| Formula | Space group | System | Method | Remark | ΔE$_{f}$ [eV per atom] |
|---|---|---|---|---|---|
| ordered Al$_{0.5}$Ga$_{0.5}$P$_{0.25}$Sb$_{0.75}$ | Amm2 | - | PBEsol | - | -0.15 |
| Ag2TeI4 | I4/m | - | r2SCAN+rVV10 | doubtful: it includes the strain energy of another functional's geometry | -0.38 |
| CoIn$_{6}$Bi$_{2}$ | P-62m | - | MACE-MPA-0 (machine-learned potential) | - | 0.05 |
| IrGaO$_{4}$ | I4$_{1}$md | - | TM | doubtful: it includes the strain energy of another functional's geometry | -1.24 |
| ordered SrNiSn$_{0.5}$Si$_{0.25}$Ge$_{1.25}$ | Cm | - | SevenNet-0 (machine-learned potential) | - | -0.53 |
| Bi$_{4}$S$_{3}$O$_{3}$ | Cc | - | BLYP+D3(BJ) | doubtful: it includes the strain energy of another functional's geometry | -0.78 |
| MgBe3Cd2Se6 | P1 | - | PBEsol | - | -0.75 |
| Hf$_{2}$NbCN$_{2}$ | I4mm | - | r2SCAN+D3(BJ)-ATM+SOC | doubtful: it includes the strain energy of another functional's geometry | -1.47 |
| Ba$_{2}$CuO$_{4}$ | I4/mmm | - | r²SCAN | - | -1.94 |
| NaAsS$_{2}$ | C2/c | - | PBEsol | - | -0.62 |
| Ti$_{4}$MnBi$_{2}$ | I4/mcm | - | rMS-RPBEl | doubtful: it includes the strain energy of another functional's geometry | -0.29 |
| Ga13CN | R3m | - | r²SCAN | - | 0.08 |
| Sr$_{4}$Ni$_{8}$GaSiGe$_{2}$ | Pm | - | PBEsol | - | -0.44 |
| Mo$_{4}$CrW$_{3}$Mn$_{4}$Al$_{4}$ | P-43m | - | SevenNet-0 (machine-learned potential) | not the ground state | -0.12 |
| Nb$_{2}$IrS$_{6}$ | C2/m | nanosheet, 1-layer | PET-OMat-S (machine-learned potential) | doubtful: it includes the strain energy of another functional's geometry | -0.77 |
| 1T'-TaTe$_{2}$ | C2/m | - | LDA | doubtful: it includes the strain energy of another functional's geometry | -0.37 |